DFT results

- Zr₃GeO₈ (Cmmm): GGA-PBE lowest ω_opt(Γ) (< 0 if imaginary) 70.43 cm-1, average electronic part of the relative permittivity 5.058, mean long-wavelength refractive index 2.249
- GdNiGa₂ (Cmmm): PET-OMat-S (machine-learned potential) lowest ω_opt(Γ) (< 0 if imaginary) 64.12 cm-1
- VNbCSi (R3m): MACE-MPA-0 (machine-learned potential) lowest ω_opt(Γ) (< 0 if imaginary) 133.6 cm-1
- antiperovskite Ca₃PbO (Pm3̄m), at 2 gigapascals: PET-OMAD-S (machine-learned potential) lowest ω_opt(Γ) (< 0 if imaginary) 111.6 cm-1
- ordered TiGa₀.₅Al₀.₅ (P4/mmm), +2.25% isotropic strain within the (001) plane: GGA-PBE lowest ω_opt(Γ) (< 0 if imaginary) 152.0 cm-1
- MnMoGa₂ (P2₁/m): MACE-MPA-0 (machine-learned potential) lowest ω_opt(Γ) (< 0 if imaginary) 95.12 cm-1
- ordered In₀.₅Ga₀.₅S (P4/mmm): GGA-PBEsol lowest ω_opt(Γ) (< 0 if imaginary) 69.46 cm-1
- AlB2-type TiB₂, at 4 gigapascals: CHGNet 0.3.0 (machine-learned potential) lowest ω_opt(Γ) (< 0 if imaginary) 253.6 cm-1